DFT results

Li4Ba3As4 (space group Immm, no. 71) by HSE06 hybrid DFT → calculated E_gap 0.5 eV
NaLuF4 (space group P4/mmm, no. 123) by HSE06 hybrid DFT → calculated E_gap 9.0 eV
ZnBe2N2 (space group R3m, no. 160) by HSE06 hybrid DFT → calculated E_gap 3.4 eV
CsRbAt2 (space group P4/mmm) by r2SCAN meta-GGA → calculated E_gap 3.3 eV